Calculated properties

monoclinic ZnCdMg2S2O2 in #6
functional: DFT-r2SCAN
formation energy: -1.7 eV/atom

hexagonal Ni2Ge (dinickel germanide) in #194, (10-10) face, 10.3 Å film
functional: DFT-PBEsol
average DOS within approximately ±0.2 eV of the Fermi level: 0.635 states/eV per atom

HfSi (hafnium monosilicide), slab model of the (100) surface, about 10 Å thick, with Ti for the outermost Hf
functional: DFT-PBE
calculated bandgap: 0.0 eV

(10-10) trigonal MoTaN2 surface in #164, 10.0 Å film
functional: PET-OMAD-S (machine-learned potential)
γ_surf: 1.9 J m⁻²

(110) tetragonal CrTiN2 surface in #123, 6.3 Å film
functional: DFT-PBE
mean nearest-neighbour distance: 2.065 Å
film thickness t from the outermost nuclear positions: 4.275 Å
shortest interatomic distance: 1.985 Å

trigonal Mg3Hg3Se5S in #157
functional: DFT (LDA)
remark: doubtful: the gap is so narrow that the bands may be inverted
harmonic mean of the directional hole effective masses: 0.104 m_e

hexagonal Ga2TeSe in #186, two-dimensional (2D) nanosheet, 3 layers
functional: PBE+D3(BJ)
harmonic mean of the directional hole effective masses: 1.422 m_e

(110) zinc-blende gallium(III) antimonide surface in #216, 8.8 Å film
functional: DFT-HSE06
E_vac − E_CBM: 3.8 eV
expt.: electron affinity 4.06 eV (single crystal, (110) face, photoelectric threshold minus gap)

rock-salt magnesium monoxide, Mg-site Li (Li_Mg), 1 in 16
functional: DFT-r2SCAN
lattice parameter a: 4.191 Å
average of the 6 shortest interatomic distances from the doping site: 2.142 Å
per-atom volume change ΔV/V_0: -0.271 %

InAlSb2 in R3m, (11-20) surface, 9.0 Å film
functional: DFT-HSE06
E_vac − E_CBM: 3.8 eV

LiMg2 in R32, (10-10) surface, 7.9 Å film
functional: DFT-PBE
work function Φ: 3.5 eV

GeH in P-3m1, sheet, 1 layer
functional: DFT (LDA)
harmonic mean of the directional hole effective masses: 0.101 m_e